DFT results

| Crystal | Symmetry | Case | Method | Remark | Result |
|---|---|---|---|---|---|
| Sn₂PbTe₃ | P-3m1 | - | DFT-LDA | doubtful: the gap is so narrow that the bands may be crossed or inverted | calculated band gap 0.05 eV |
| Mg2SnGeAs4 | I-4 | - | WC | - | lowest optical phonon at the zone centre (negative if imaginary) 61.80 cm⁻¹ |
| CrTa₅ | C2/m | +1% uniaxial strain along [001] | HSEsol | - | volume 16.7 Å³/atom |
| Zn₃Hg₂S₃Se₂ | R3m | - | Stillinger-Weber (force field) | - | volume 22.9 Å³/atom |